Relaxed structures from a DFT study of Sn(NMe2)4 adsorbed on fluorinated rutile SnO2(110), with 4.7 terminal F and 4.7 bridging F per nm²

They can include metastable forms and reference structures, such as a clean host or a free molecule. Learned potentials proposed many of the starting structures, and made any amorphous part.

A slab (C8F24H24N4O84Sn49), relaxed in r2SCAN+rVV10 with the first 78 atoms held:
193
Lattice="11.7086 0 0 4.0184 10.9974 0 0 0 38" pbc="T T F"
F 2.622 1.834 5.001
F 5.241 3.667 5.001
F 7.865 5.499 5.001
F 10.487 7.33 5.001
F 13.108 9.16 5.001
F 4.019 10.996 5
F 7.162 0.92 5.77
F 9.783 2.751 5.77
F 12.404 4.586 5.769
F 3.317 6.419 5.77
F 5.939 8.251 5.77
F 8.559 10.085 5.769
Sn 11.705 0.003 6.897
Sn 2.618 1.837 6.897
Sn 5.239 3.67 6.898
Sn 7.86 5.502 6.898
Sn 10.481 7.336 6.897
Sn 13.102 9.168 6.897
O 9.626 0.186 7.003
O 4.697 1.655 7.011
O 12.247 2.019 7.004
O 7.318 3.487 7.01
O 3.159 3.853 7.006
O 9.939 5.321 7.011
O 5.781 5.686 7.006
O 12.559 7.154 7.012
O 8.402 7.519 7.005
O 3.473 8.987 7.01
O 11.023 9.352 7.005
O 6.094 10.82 7.011
Sn 5.851 0.004 7.1
Sn 8.472 1.837 7.101
Sn 11.093 3.67 7.098
Sn 13.714 5.503 7.1
Sn 4.627 7.336 7.1
Sn 7.248 9.169 7.099
O 7.161 0.921 8.353
O 9.782 2.755 8.352
O 12.402 4.587 8.352
O 3.316 6.42 8.352
O 5.937 8.254 8.352
O 8.558 10.087 8.352
O 11.704 0.006 8.982
O 2.617 1.838 8.983
O 5.239 3.671 8.984
O 7.86 5.503 8.984
O 10.481 7.336 8.983
O 13.102 9.17 8.983
Sn 1.308 0.92 10.277
Sn 3.929 2.753 10.277
Sn 6.55 4.586 10.278
Sn 9.171 6.419 10.278
Sn 11.792 8.252 10.277
Sn 14.413 10.085 10.277
O 9.217 0.771 10.363
Sn 7.162 0.921 10.416
O 5.106 1.071 10.364
O 11.839 2.604 10.364
Sn 9.783 2.753 10.415
O 7.727 2.903 10.363
O 2.751 4.437 10.364
Sn 12.404 4.586 10.414
O 10.348 4.736 10.364
O 5.373 6.27 10.362
Sn 3.317 6.42 10.415
O 12.969 6.569 10.362
O 7.994 8.103 10.363
Sn 5.938 8.252 10.415
O 3.882 8.402 10.363
O 10.614 9.936 10.362
Sn 8.559 10.085 10.415
O 6.503 10.235 10.362
O 11.706 0.004 11.594
O 2.618 1.837 11.595
O 5.239 3.671 11.595
O 7.86 5.504 11.595
O 10.482 7.336 11.595
O 13.102 9.169 11.594
O 7.163 0.92 12.46
O 9.788 2.756 12.464
O 12.406 4.589 12.467
O 3.316 6.419 12.467
O 5.938 8.251 12.467
O 8.555 10.08 12.465
Sn 11.705 0.003 13.628
Sn 2.62 1.838 13.625
Sn 5.239 3.67 13.628
Sn 7.859 5.502 13.628
Sn 10.48 7.335 13.623
Sn 13.105 9.17 13.627
O 9.649 0.156 13.705
O 4.676 1.687 13.709
O 12.273 1.986 13.723
O 7.295 3.519 13.711
O 3.185 3.819 13.717
O 9.915 5.354 13.714
O 5.805 5.65 13.72
O 12.536 7.188 13.724
O 8.423 7.485 13.719
O 3.45 9.019 13.71
O 11.047 9.317 13.716
O 6.072 10.854 13.719
Sn 5.85 0.002 13.76
Sn 8.476 1.839 13.763
Sn 11.096 3.672 13.777
Sn 13.715 5.503 13.781
Sn 4.626 7.335 13.779
Sn 7.245 9.168 13.78
O 7.16 0.921 15.077
O 9.774 2.759 15.089
O 12.403 4.583 15.097
O 3.319 6.418 15.098
O 5.937 8.251 15.097
O 8.565 10.094 15.092
O 11.698 0.002 15.71
O 2.642 1.833 15.712
O 5.245 3.658 15.719
O 7.861 5.488 15.717
O 10.466 7.336 15.707
O 13.106 9.183 15.713
Sn 1.314 0.922 16.928
Sn 11.792 8.242 16.921
Sn 3.932 2.756 16.965
Sn 6.544 4.588 16.957
Sn 9.165 6.416 16.953
Sn 14.416 10.086 16.974
O 9.244 0.742 17.085
Sn 7.179 0.906 17.129
O 11.857 2.568 17.107
O 7.689 2.916 17.139
O 2.773 4.403 17.109
O 10.319 4.763 17.106
O 5.395 6.242 17.111
O 12.943 6.596 17.088
O 8.018 8.071 17.112
O 3.854 8.436 17.107
O 10.641 9.907 17.111
O 6.493 10.27 17.085
O 5.117 1.11 17.17
Sn 9.785 2.757 17.156
Sn 12.404 4.585 17.173
Sn 3.314 6.419 17.173
Sn 5.935 8.257 17.172
Sn 8.559 10.085 17.157
F 0.041 -0.001 18.284
F 2.621 1.827 18.306
F 5.223 3.69 18.319
F 7.859 5.5 18.314
F 10.486 7.335 18.299
F 13.06 9.159 18.3
F 7.37 0.791 19.121
F 9.713 2.728 19.088
F 12.371 4.581 19.09
F 3.287 6.454 19.091
F 5.926 8.3 19.091
F 8.572 10.094 19.085
H 7.435 3.502 19.885
H 3.654 9.172 20.229
H 6.064 2.513 20.423
H 11.498 8.536 20.497
H 9.725 8.566 20.498
H 0.361 0.4 20.617
H 13.715 8.702 20.619
N 14.088 10.798 20.569
H 10.918 1.736 20.698
C 6.898 3.126 20.763
C 14.498 9.42 20.855
C 11.115 0.721 21.041
C 10.62 8.836 21.069
Sn 8.254 0.472 21.22
H 6.488 3.986 21.305
N 10.611 10.253 21.311
H 8.558 10.547 21.339
H 9.473 3.632 21.39
N 7.759 2.376 21.663
H 14.813 9.279 21.9
H 10.603 8.265 22.011
C 9.428 10.732 21.979
H 11.228 0.711 22.137
H 5.483 0.803 22.184
C 8.845 3.202 22.18
H 8.413 4.028 22.76
H 9.483 2.623 22.854
H 12.981 8.934 22.922
H 9.267 10.201 22.932
N 12.368 10.903 23.324
C 12.546 9.529 23.72
H 7.448 1.672 23.978
H 11.591 9.067 24.018
C 7.639 0.659 24.324
H 6.677 0.185 24.58
H 13.21 9.469 24.594
H 8.227 0.693 25.252

A slab (C8F24H24N4O84Sn49, net moment 2 μB), relaxed in r2SCAN+rVV10 with the first 78 atoms held:
193
Lattice="11.7086 0 0 4.0184 10.9974 0 0 0 38" pbc="T T F"
F 2.622 1.834 5.001
F 5.241 3.667 5.001
F 7.865 5.499 5.001
F 10.487 7.33 5.001
F 13.108 9.16 5.001
F 4.019 10.996 5
F 7.162 0.92 5.77
F 9.783 2.751 5.77
F 12.404 4.586 5.769
F 3.317 6.419 5.77
F 5.939 8.251 5.77
F 8.559 10.085 5.769
Sn 11.705 0.003 6.897
Sn 2.618 1.837 6.897
Sn 5.239 3.67 6.898
Sn 7.86 5.502 6.898
Sn 10.481 7.336 6.897
Sn 13.102 9.168 6.897
O 9.626 0.186 7.003
O 4.697 1.655 7.011
O 12.247 2.019 7.004
O 7.318 3.487 7.01
O 3.159 3.853 7.006
O 9.939 5.321 7.011
O 5.781 5.686 7.006
O 12.559 7.154 7.012
O 8.402 7.519 7.005
O 3.473 8.987 7.01
O 11.023 9.352 7.005
O 6.094 10.82 7.011
Sn 5.851 0.004 7.1
Sn 8.472 1.837 7.101
Sn 11.093 3.67 7.098
Sn 13.714 5.503 7.1
Sn 4.627 7.336 7.1
Sn 7.248 9.169 7.099
O 7.161 0.921 8.353
O 9.782 2.755 8.352
O 12.402 4.587 8.352
O 3.316 6.42 8.352
O 5.937 8.254 8.352
O 8.558 10.087 8.352
O 11.704 0.006 8.982
O 2.617 1.838 8.983
O 5.239 3.671 8.984
O 7.86 5.503 8.984
O 10.481 7.336 8.983
O 13.102 9.17 8.983
Sn 1.308 0.92 10.277
Sn 3.929 2.753 10.277
Sn 6.55 4.586 10.278
Sn 9.171 6.419 10.278
Sn 11.792 8.252 10.277
Sn 14.413 10.085 10.277
O 9.217 0.771 10.363
Sn 7.162 0.921 10.416
O 5.106 1.071 10.364
O 11.839 2.604 10.364
Sn 9.783 2.753 10.415
O 7.727 2.903 10.363
O 2.751 4.437 10.364
Sn 12.404 4.586 10.414
O 10.348 4.736 10.364
O 5.373 6.27 10.362
Sn 3.317 6.42 10.415
O 12.969 6.569 10.362
O 7.994 8.103 10.363
Sn 5.938 8.252 10.415
O 3.882 8.402 10.363
O 10.614 9.936 10.362
Sn 8.559 10.085 10.415
O 6.503 10.235 10.362
O 11.706 0.004 11.594
O 2.618 1.837 11.595
O 5.239 3.671 11.595
O 7.86 5.504 11.595
O 10.482 7.336 11.595
O 13.102 9.169 11.594
O 7.161 0.918 12.463
O 9.787 2.754 12.464
O 12.406 4.589 12.467
O 3.317 6.421 12.468
O 5.937 8.253 12.468
O 8.556 10.081 12.467
Sn 11.708 0.005 13.623
Sn 2.621 1.837 13.627
Sn 5.239 3.67 13.628
Sn 7.86 5.501 13.627
Sn 10.481 7.334 13.625
Sn 13.103 9.167 13.623
O 9.651 0.153 13.713
O 4.677 1.687 13.714
O 12.274 1.987 13.721
O 7.295 3.518 13.715
O 3.185 3.818 13.719
O 9.916 5.353 13.716
O 5.806 5.65 13.72
O 12.537 7.186 13.722
O 8.425 7.484 13.722
O 3.45 9.021 13.723
O 11.046 9.317 13.713
O 6.073 10.853 13.719
Sn 5.85 0.001 13.767
Sn 8.474 1.835 13.762
Sn 11.097 3.672 13.775
Sn 13.716 5.503 13.781
Sn 4.628 7.335 13.781
Sn 7.247 9.168 13.782
O 7.165 0.914 15.085
O 9.774 2.754 15.088
O 12.404 4.582 15.099
O 3.32 6.416 15.098
O 5.944 8.248 15.1
O 8.564 10.093 15.101
O 11.706 0.016 15.708
O 2.637 1.832 15.718
O 5.245 3.662 15.718
O 7.864 5.488 15.718
O 10.472 7.34 15.711
O 13.091 9.179 15.708
Sn 1.313 0.925 16.946
Sn 11.794 8.241 16.939
Sn 14.421 10.08 16.93
Sn 3.932 2.758 16.962
Sn 6.546 4.588 16.955
Sn 9.168 6.419 16.952
O 9.243 0.736 17.102
Sn 7.18 0.897 17.142
O 11.856 2.566 17.116
Sn 9.783 2.756 17.146
O 2.772 4.404 17.112
O 10.32 4.762 17.101
O 5.398 6.241 17.113
O 12.947 6.598 17.099
O 8.022 8.078 17.132
O 3.86 8.435 17.088
O 10.638 9.898 17.134
O 6.481 10.271 17.09
O 5.121 1.115 17.16
O 7.685 2.909 17.153
Sn 12.403 4.586 17.175
Sn 3.318 6.419 17.174
Sn 5.937 8.255 17.175
Sn 8.551 10.094 17.17
F 11.706 0.003 18.305
F 2.623 1.831 18.316
F 5.226 3.691 18.32
F 7.864 5.502 18.313
F 10.493 7.313 18.303
F 13.114 9.172 18.3
F 9.709 2.735 19.076
F 12.373 4.567 19.094
F 3.299 6.457 19.091
F 5.908 8.301 19.093
F 8.527 10.19 19.096
F 7.32 0.728 19.151
H 7.346 3.452 19.711
H 11.651 8.961 20.013
H 5.223 1.924 20.099
H 9.899 8.947 20.244
H 15.179 9.783 20.341
H 11.662 1.225 20.452
C 7.319 3.578 20.798
C 10.861 8.878 20.757
N 9.861 0.304 20.948
H 13.604 9.209 20.923
H 6.69 4.446 21.024
H 8.342 3.793 21.116
C 14.383 9.951 21.077
C 10.873 1.302 21.207
C 5.383 2.182 21.154
H 10.47 2.31 21.154
H 10.941 7.886 21.221
Sn 7.863 0.686 21.399
H 4.818 3.096 21.364
N 6.786 2.417 21.497
H 4.972 1.375 21.763
N 11.018 9.902 21.774
H 14.839 9.789 22.066
H 11.344 1.135 22.19
H 8.951 9.984 22.283
C 9.941 9.876 22.747
H 9.951 8.912 23.273
N 8.574 0.888 23.414
H 8.474 2.968 23.389
H 10.071 10.664 23.493
H 12.854 9.837 23.675
H 10.098 2.31 23.756
C 9.014 2.17 23.895
H 14.317 10.81 23.993
C 13.217 10.78 24.083
H 8.824 2.25 24.974
H 12.993 10.817 25.157

The free adsorbate (C8H24N4Sn), relaxed in r2SCAN+rVV10:
37
C8H24N4Sn
Sn -0.029 0.054 -0.054
C -0.892 2.555 -1.496
N -0.308 2.037 -0.278
C 0.547 2.987 0.398
H -1.535 1.804 -1.956
H -0.135 2.864 -2.236
H -1.51 3.437 -1.277
H 0.987 2.538 1.29
H -0.032 3.867 0.714
H 1.368 3.355 -0.24
C 0.857 -1.285 2.495
N 0.263 -0.08 1.957
C -0.701 0.516 2.857
H 1.592 -1.695 1.799
H 0.12 -2.075 2.718
H 1.382 -1.061 3.433
H -0.207 0.824 3.789
H -1.144 1.407 2.405
H -1.518 -0.17 3.136
C 1.863 -2.077 -1.1
N 1.542 -0.666 -1.118
C 2.715 0.173 -1.259
H 2.295 -2.382 -2.063
H 2.593 -2.346 -0.319
H 0.965 -2.678 -0.94
H 3.231 -0.054 -2.201
H 3.446 0.038 -0.446
H 2.429 1.226 -1.285
C -2.814 -1.067 0.02
N -1.672 -0.833 -0.837
C -1.584 -1.771 -1.934
H -2.866 -0.313 0.809
H -2.802 -2.059 0.5
H -3.745 -1 -0.559
H -0.698 -1.569 -2.538
H -2.464 -1.676 -2.585
H -1.54 -2.822 -1.602
